Calculated properties

r²SCAN molecular dynamics predicts that the recoil ejection of NH from the surface of β-Si3N4(0001) with 6.0 Si-H and 6.0 NH per nm² (single 11.21 eV recoil event, entire NH fragment knocked perpendicularly away from the surface, initially held by 2 N–Si bonds with its N atom 1.22 Å lower than the highest atom, lateral cell area 1.50 nm², 0 K) has a local moment μ(NH) (within atomic spheres, t = 4.62 fs) of 0.00 Bohr magnetons, a local moment μ(NH) (within atomic spheres, t = 10.03 fs) of 0.00 Bohr magnetons, a local moment μ(NH) (within atomic spheres, t = 16.78 fs) of 0.44 Bohr magnetons, a local moment μ(NH) (within atomic spheres, t = 24.39 fs) of 0.50 Bohr magnetons, a local moment μ(NH) (within atomic spheres, t = 35.98 fs) of 0.90 Bohr magnetons and a local moment μ(NH) (within atomic spheres, t = 52.7 fs) of 1.04 Bohr magnetons.